At the r²SCAN level, CuPt$_4$Mg$_3$ (space group P4/mmm, #123) shows a 5d orbital population per Pt atom (occupied states) of 9.3, a band center ε_5d − E$_F$ of occupied Pt states of -3.09 eV, a 3d orbital population per Cu atom (occupied states) of 9.8 and a band center ε_3d − E$_F$ of occupied Cu states of -2.29 eV. At the r2SCAN+rVV10 level, MgSrBaP$_2$ (space group Cmc2$_1$, #36) shows an average Bader volume per Ba atom of 30.1 Å³, an average Bader volume per Sr atom of 19.5 Å³, an average Bader volume per Mg atom of 7.1 Å³ and an average Bader volume per P atom of 42.3 Å³.